1. structurally rearranged NH₂- and NH-functionalized amorphous Si₃N₄ that has adsorbed 6.9 HCl molecules per square nanometer, periodic surface cell, 1.16 nm² in area: HSE06//r2SCAN+rVV10 (remark: a rebuilt layer, which a real surface needn't reach; one patch of a glass that a learned potential made) E_VBM − E_vac for the upper half of the slab -6.46 eV, LUMO level of the upper half of the slab relative to vacuum -1.17 eV
2. Cl-covered AlN(10-10) at a coverage of 6.5 Cl atoms/nm², starting from the clean surface, periodic surface cell, 0.93 nm² in area: HSE06//r2SCAN+rVV10 (remark: a rebuilt layer, which a real surface needn't reach) E_VBM − E_vac for the upper half of the slab -7.38 eV, LUMO level of the upper half of the slab relative to vacuum -3.64 eV